polar Pca2₁ Hf0.5Zr0.5O2 containing Sc on 12.5% of cation sites together with compensating O-site vacancies on 3.12% of O sites, (001) film at -2% biaxial strain, one quasi-random Hf14Zr14Sc4O62 cell, lowest unconstrained path found for polarization reversal in 32 formula units by HSE06 on r2SCAN+rVV10 geometries (remark: not checked against measurements; the polar phase is strongly distorted) → energy barrier to polarisation reversal, ΔEb 18.4 meV per formula unit